First-principles data

We ran LAK on r2SCAN geometries on cubic BN (F-43m) with Cd on 6.25% of the B sites (5.3×10²¹ cm⁻³) (periodic array of neutral dopants, at the undoped r2SCAN lattice, no spin-orbit coupling) (remark: not checked against measurements; its carriers are neither clearly free nor bound; the valence band edge is ill-defined) and found that its theoretical lowest minority-spin in-gap impurity band centre, E − E_VBM is 0.28 eV, its theoretical bottom of the lowest minority-spin dopant-induced band in the gap, with respect to the VBM is 0.09 eV, its theoretical lowest minority-spin in-gap IB top above the VBM is 1.03 eV, its occupancy of the lowest minority-spin impurity band in the band gap is 96 %, its localisation on the Cd atom of the lowest minority-spin in-gap impurity band is 25 % and its percentage of the lowest-energy minority-spin dopant-induced gap band residing on atoms next to cadmium is 48 %.
We ran LAK on r2SCAN geometries on Cd-substituted 3C-SiC (F-43m) at a doping level of 3.0×10²¹ atoms/cm³ (6.25% of Si lattice positions) (neutral dopants on a regular lattice, r2SCAN cell of the dopant-free crystal, SOC off) (remark: not checked against measurements; its carriers are neither clearly free nor bound; the valence band edge is ill-defined) and found that its theoretical lowest minority-spin in-gap impurity band centre, E − E_VBM is 0.41 eV, its theoretical bottom of the lowest minority-spin dopant-induced band in the gap, with respect to the VBM is 0.24 eV, its theoretical lowest minority-spin in-gap IB top above the VBM is 0.96 eV, its occupancy of the lowest minority-spin impurity band in the band gap is 90 %, its localisation on the Cd atom of the lowest minority-spin in-gap impurity band is 22 % and its percentage of the lowest-energy minority-spin dopant-induced gap band residing on atoms next to cadmium is 44 %.
We ran HSE06 on r2SCAN geometries on heavily tin-doped GaN (P63mc, 2.78% of the nitrogen replaced, 1.2×10²¹ dopant atoms/cm³) (neutral dopants on a regular lattice, r2SCAN cell of the dopant-free crystal, SOC off) (remark: not checked against measurements) and found that its theoretical lowest minority-spin in-gap impurity band centre, E − E_VBM is 1.54 eV, its theoretical bottom of the lowest minority-spin dopant-induced band in the gap, with respect to the VBM is 1.48 eV, its theoretical lowest minority-spin in-gap IB top above the VBM is 1.56 eV, its occupancy of the lowest minority-spin impurity band in the band gap is 100 %, its localisation on the Sn atom of the lowest minority-spin in-gap impurity band is 35 % and its percentage of the lowest-energy minority-spin dopant-induced gap band residing on atoms next to tin is 23 %.
We ran r²SCAN on 4H-SiC (P63mc) doped with 7.6×10²⁰ cm⁻³ Mg (1.56% of the C sublattice) (neutral periodic dopants at a hexagonal site (4 Si neighbours), undoped r2SCAN lattice, m site symmetry, no spin-orbit) (remark: not checked against measurements; another form is close in energy, and other methods may prefer it) and found that its theoretical lowest minority-spin in-gap impurity band centre, E − E_VBM is 1.51 eV, its theoretical bottom of the lowest minority-spin dopant-induced band in the gap, with respect to the VBM is 1.35 eV, its theoretical lowest minority-spin in-gap IB top above the VBM is 1.58 eV, its occupancy of the lowest minority-spin impurity band in the band gap is 100 %, its localisation on the Mg atom of the lowest minority-spin in-gap impurity band is 1 % and its percentage of the lowest-energy minority-spin dopant-induced gap band residing on atoms next to magnesium is 30 %.
When Tl-substituted 3C-SiC (F-43m) at a doping level of 3.0×10²¹ atoms/cm³ (6.25% of C lattice positions) (neutral dopants on a regular lattice, r2SCAN cell of the dopant-free crystal, SOC off) is calculated with TASK on r2SCAN geometries (remark: not checked against measurements; the valence band edge is ill-defined), the theoretical lowest minority-spin in-gap impurity band centre, E − E_VBM is 1.30 eV, the theoretical bottom of the lowest minority-spin dopant-induced band in the gap, with respect to the VBM is 0.98 eV, the theoretical lowest minority-spin in-gap IB top above the VBM is 1.87 eV, the occupancy of the lowest minority-spin impurity band in the band gap is 100 %, the localisation on the Tl atom of the lowest minority-spin in-gap impurity band is 29 % and the percentage of the lowest-energy minority-spin dopant-induced gap band residing on atoms next to thallium is 26 %.
When Cd-substituted 3C-SiC (F-43m) at a doping level of 1.5×10²¹ atoms/cm³ (3.12% of Si lattice positions) (neutral dopants on a regular lattice, r2SCAN cell of the dopant-free crystal, SOC off) is calculated with r²SCAN (remark: not checked against measurements; the valence band edge is ill-defined), the theoretical lowest minority-spin in-gap impurity band centre, E − E_VBM is 0.34 eV, the theoretical bottom of the lowest minority-spin dopant-induced band in the gap, with respect to the VBM is 0.16 eV, the theoretical lowest minority-spin in-gap IB top above the VBM is 0.81 eV, the occupancy of the lowest minority-spin impurity band in the band gap is 92 %, the localisation on the Cd atom of the lowest minority-spin in-gap impurity band is 20 % and the percentage of the lowest-energy minority-spin dopant-induced gap band residing on atoms next to cadmium is 42 %.
When heavily carbon-doped AlN (P63mc, 2.78% of the aluminum replaced, 1.3×10²¹ dopant atoms/cm³) (periodic neutral doping, host r2SCAN lattice, single mirror plane at the site, without spin-orbit coupling) is calculated with LAK on r2SCAN geometries (remark: not checked against measurements), the theoretical lowest minority-spin in-gap impurity band centre, E − E_VBM is 1.00 eV, the theoretical bottom of the lowest minority-spin dopant-induced band in the gap, with respect to the VBM is 0.92 eV, the theoretical lowest minority-spin in-gap IB top above the VBM is 1.06 eV, the occupancy of the lowest minority-spin impurity band in the band gap is 100 %, the localisation on the C atom of the lowest minority-spin in-gap impurity band is 0.0 % and the percentage of the lowest-energy minority-spin dopant-induced gap band residing on atoms next to carbon is 71 %.